## Hf0.5Zr0.5O2 with the monoclinic P21/c structure and dual cation substitution by La (9.38%) and P (9.38%), stress-free, one quasi-random Hf13Zr13La3P3O64 cell
r²SCAN+rVV10 results
effective coordination number (ECN) of P: 4.0
mean bond length around P: 1.558 angstrom
effective coordination number (ECN) of O: 2.7
mean bond length around O: 2.018 angstrom